Computed values

Calculations on Mg2Zn2Se3Te in Cm, #8 with DFT (r2SCAN) yield a formation energy of -1.1 eV per atom.

With hybrid DFT (HSE06), we obtain for Y6Pt3AlGa2 in C2, #5 a formation energy of -1.0 eV per atom.

With DFT (PBEsol), we obtain for BaZrS3 (barium zirconium trisulfide) in Cmmm, #65 a formation energy of -1.9 eV per atom.

Calculations on Cr2Ni in Fd-3m, #227 with DFT (PBEsol) yield a formation energy of 0.3 eV per atom.

Calculations on Ta2AlW6Ti3 in Imm2, #44 with DFT-LDA (remark: doubtful: it includes the strain energy of another functional's geometry) yield a formation energy of 0.0 eV per atom.

Calculations on Bi2AsS2 in C2/m with DFT-LDA yield a formation energy of -0.2 eV per atom.

Calculations on Cu2Al2SeS3 in C2, #5 with r2SCAN+SOC yield a formation energy of -0.9 eV per atom.

With r2SCAN+D3(BJ), we obtain for Ti6Al3CN2 in Cm, #8 a formation energy of -1.1 eV per atom.